DFT results

GGA-PBEsol run on W2S5O [I4/mmm] (remark: doubtful: the cell and its end members may not have kept one structure) finished: mixing enthalpy with respect to Pm-3m WO3 and Pm-3m WS3 = 42.29 meV/atom
GGA-PBEsol run on tetragonal WS2O [P4/mmm] (remark: doubtful: the cell and its end members may not have kept one structure) finished: mixing enthalpy with respect to Pm-3m WO3 and Pm-3m WS3 = 4.641 meV/atom